Compound; System; Method; Remark; Result
OH-terminated amorphous SiO₂ (4.1 OH nm⁻²); "Mo(CO)6 adsorbed on a full inhibitor layer of (dimethylamino)dimethyl(octyl)silane (bound by SiMe2(nOct)(NMe2) + H* → SiC10H23* + C2H7N; 2.8 per nm²), less one molecule per cell,, 1.45 nm² cell"; transition-state theory on r2SCAN+rVV10; "not checked against measurements; a better pose may have been missed; one patch of a glass that a learned potential made; the reference layer relaxed to a lower form; the slab has a lower form; with estimated vibrations"; "Arrhenius desorption activation energy of the intact molecule at 250 °C 0.41 eV; base-10 logarithm of the Arrhenius A factor for non-dissociative desorption in s⁻¹ at 250 °C 16.4; log10 of the rate constant for non-dissociative desorption in s⁻¹ at 150 °C 11.6; log10 of the rate constant for non-dissociative desorption in s⁻¹ at 250 °C 12.5"
amorphous HfO2 with 6.7 OH per nm²; (dimethylamino)dimethyl(octyl)silane adsorbed, 2.39 nm² cell; transition-state theory on HSE06-D3(BJ)//r2SCAN+rVV10; "not checked against measurements; includes a rearrangement of the surface; one patch of a glass that a learned potential made"; "Arrhenius desorption activation energy of the intact molecule at 250 °C 2.07 eV; log10 of the rate constant for non-dissociative desorption in s⁻¹ at 150 °C -4.4; log10 of the rate constant for non-dissociative desorption in s⁻¹ at 250 °C 0.3; log10 of the rate constant for non-dissociative desorption in s⁻¹ at 350 °C 3.5; log10 of the rate constant for non-dissociative desorption in s⁻¹ at 450 °C 5.8"
bare TiN(100); "MoO2Cl2 adsorbed on a full inhibitor layer of benzaldehyde (bound by benzaldehyde → benzaldehyde*; 2.2 per nm²), less one molecule per cell,, 1.78 nm² cell"; transition-state theory on optB88-vdW//r2SCAN+rVV10; "not checked against measurements; with estimated vibrations"; "Arrhenius desorption activation energy of the intact molecule at 400 °C 4.23 eV; log10 of the rate constant for non-dissociative desorption in s⁻¹ at 250 °C -21.7; log10 of the rate constant for non-dissociative desorption in s⁻¹ at 400 °C -12.6; log10 of the rate constant for non-dissociative desorption in s⁻¹ at 550 °C -6.8"
clean W(110); "tetrakis(dimethylamido)hafnium adsorbed on a full inhibitor layer of dichlorodimethylsilane (bound by SiMe2Cl2 → SiC2H6* + 2 Cl*; 2.0 per nm²), 1.48 nm² cell"; transition-state theory on optB88-vdW//r2SCAN+rVV10; "not checked against measurements; the inhibitors move aside, over an unknown barrier; with estimated vibrations"; "Arrhenius desorption activation energy of the intact molecule at 250 °C 0.80 eV; log10 of the rate constant for non-dissociative desorption in s⁻¹ at 150 °C 9.5; log10 of the rate constant for non-dissociative desorption in s⁻¹ at 250 °C 11.4; log10 of the rate constant for non-dissociative desorption in s⁻¹ at 350 °C 12.6"
clean Ru(101̄0); "MoO2Cl2 adsorbed on a full inhibitor layer of (dimethylamino)trimethylsilane (bound by SiMe3(NMe2) → SiC5H14N* + ½ H2; 2.2 per nm²), 0.92 nm² cell"; transition-state theory on optB88-vdW//r2SCAN+rVV10; "not checked against measurements; its electronic state is in doubt; r2SCAN+rVV10's magnetism here may be an artefact; with estimated vibrations"; "Arrhenius desorption activation energy of the intact molecule at 400 °C 3.34 eV; log10 of the rate constant for non-dissociative desorption in s⁻¹ at 250 °C -14.8; log10 of the rate constant for non-dissociative desorption in s⁻¹ at 400 °C -7.6; log10 of the rate constant for non-dissociative desorption in s⁻¹ at 550 °C -3.1"